DFT results

According to r2SCAN+rVV10, C₁₃H₁₀Br₂FNO [P-1] has an electron DOS effective mass of 2.9 m₀, a Nc at 300 K of 1.2e+20 cm⁻³, a spacing of the two lowest CBs of 0.07 eV, a mh* of 16 m₀, a DOS effective mass m*_DOS (holes) of 11 m₀ and an effective DOS Nv (T = 300 K) of 9.5e+20 cm⁻³.

According to DFT-r2SCAN, LaLi₃Sb₂ [P-3m1] has an electron DOS effective mass of 0.92 m₀, a Nc at 300 K of 2.2e+19 cm⁻³, a spacing of the two lowest CBs of 1.17 eV, a mh* of 0.41 m₀, a DOS effective mass m*_DOS (holes) of 0.96 m₀ and an effective DOS Nv (T = 300 K) of 2.4e+19 cm⁻³.

At the r2SCAN+rVV10 level, BiAgCaSe₃ [P2₁/m] shows an electron DOS effective mass of 0.69 m₀, a Nc at 300 K of 1.4e+19 cm⁻³, a spacing of the two lowest CBs of 0.38 eV, a mh* of 1.1 m₀, a DOS effective mass m*_DOS (holes) of 3.0 m₀ and an effective DOS Nv (T = 300 K) of 1.3e+20 cm⁻³.

At the r2SCAN+rVV10 level, Cs₃Br₃F [C2/m] shows an electron DOS effective mass of 15 m₀, a Nc at 300 K of 1.5e+21 cm⁻³, a spacing of the two lowest CBs of 3.19 eV, a mh* of 4.9 m₀, a DOS effective mass m*_DOS (holes) of 6.3 m₀ and an effective DOS Nv (T = 300 K) of 3.9e+20 cm⁻³.

According to r2SCAN+rVV10, RuCs₂Cl₄F₂ [I4/mmm] has an electron DOS effective mass of 15 m₀, a Nc at 300 K of 1.4e+21 cm⁻³, a gap to the next-higher conduction band in the same spin channel of 0.00 eV, a mh* of 11 m₀, a DOS effective mass m*_DOS (holes) of 7.9 m₀ and an effective DOS Nv (T = 300 K) of 5.6e+20 cm⁻³.

According to r2SCAN+U, Li2LaCeF8 [I-4] has an electron DOS effective mass of 50 m₀, a Nc at 300 K of 8.8e+21 cm⁻³, a gap to the next-higher conduction band in the same spin channel of 0.01 eV, an energy offset to the CBM of the other spin channel of 0.86 eV, a DOS effective mass m*_DOS (holes) of 36 m₀ and an effective DOS Nv (T = 300 K) of 5.4e+21 cm⁻³.

According to r2SCAN+U, TiMnSr₃O₇ [I4mm] has an electron DOS effective mass of 1.1 m₀, a Nc at 300 K of 2.9e+19 cm⁻³, a gap to the next-higher conduction band in the same spin channel of 1.26 eV, a mh* of 2.6 m₀, a DOS effective mass m*_DOS (holes) of 4.2 m₀ and an effective DOS Nv (T = 300 K) of 2.2e+20 cm⁻³.

According to r2SCAN+rVV10, C15H10BBrF2N2 [P-1] has an electron DOS effective mass of 6.5 m₀, a Nc at 300 K of 4.2e+20 cm⁻³, a spacing of the two lowest CBs of 0.04 eV, a mh* of 5.2 m₀, a DOS effective mass m*_DOS (holes) of 7.1 m₀ and an effective DOS Nv (T = 300 K) of 4.8e+20 cm⁻³.

At the r2SCAN+rVV10 level, C₁₅H₇FO₂ [P-1] shows an electron DOS effective mass of 13 m₀, a Nc at 300 K of 1.2e+21 cm⁻³, a spacing of the two lowest CBs of 0.15 eV, a mh* of 11 m₀, a DOS effective mass m*_DOS (holes) of 8.2 m₀ and an effective DOS Nv (T = 300 K) of 5.8e+20 cm⁻³.

At the r2SCAN+U level, Ba3CaCo2O8 [P-3m1] shows an electron DOS effective mass of 14 m₀, a Nc at 300 K of 1.3e+21 cm⁻³, a gap to the next-higher conduction band in the same spin channel of 0.00 eV, a mh* of 5.2 m₀, a DOS effective mass m*_DOS (holes) of 14 m₀ and an effective DOS Nv (T = 300 K) of 1.2e+21 cm⁻³.

According to r2SCAN+U+rVV10, TiIn₂SrF₈ [P2/m] has an electron DOS effective mass of 2.8 m₀, a Nc at 300 K of 1.1e+20 cm⁻³, a spacing of the two lowest CBs of 0.00 eV, a mh* of 1.1 m₀, a DOS effective mass m*_DOS (holes) of 1.4 m₀ and an effective DOS Nv (T = 300 K) of 4.2e+19 cm⁻³.

According to r2SCAN+rVV10, C₂H₄Cl₂ [Pnma] has an electron DOS effective mass of 3.3 m₀, a Nc at 300 K of 1.5e+20 cm⁻³, a spacing of the two lowest CBs of 0.07 eV, a mh* of 4.2 m₀, a DOS effective mass m*_DOS (holes) of 5.6 m₀ and an effective DOS Nv (T = 300 K) of 3.3e+20 cm⁻³.

According to r2SCAN+rVV10, Al₂CaCl₈ [I4₁/acd] has an electron DOS effective mass of 0.47 m₀, a Nc at 300 K of 8.2e+18 cm⁻³, a spacing of the two lowest CBs of 0.18 eV, a mh* of 5.3 m₀, a DOS effective mass m*_DOS (holes) of 7.8 m₀ and an effective DOS Nv (T = 300 K) of 5.4e+20 cm⁻³.

At the r2SCAN+U+rVV10 level, Na₂Co(H₂P₂O₇)₂·4H₂O [P2₁/m] shows an electron DOS effective mass of 21 m₀, a Nc at 300 K of 2.5e+21 cm⁻³, a gap to the next-higher conduction band in the same spin channel of 0.82 eV, a DOS effective mass m*_DOS (holes) of 25 m₀, an effective DOS Nv (T = 300 K) of 3.2e+21 cm⁻³ and a ΔE to next VB (same spin) of 0.03 eV.

According to DFT-r2SCAN, Cs3Sr2NpO6 [C2/m] has an electron DOS effective mass of 5.0 m₀, a Nc at 300 K of 2.8e+20 cm⁻³, a gap to the next-higher conduction band in the same spin channel of 0.14 eV, an energy offset to the CBM of the other spin channel of 0.28 eV, a mh* of 35 m₀ and a DOS effective mass m*_DOS (holes) of 9.0 m₀.

According to DFT-r2SCAN, YCeS₃ [Pnma] has an electron DOS effective mass of 0.64 m₀, a Nc at 300 K of 1.3e+19 cm⁻³, a gap to the next-higher conduction band in the same spin channel of 0.15 eV, an energy offset to the CBM of the other spin channel of 0.01 eV, a mh* of 11 m₀ and a DOS effective mass m*_DOS (holes) of 5.0 m₀.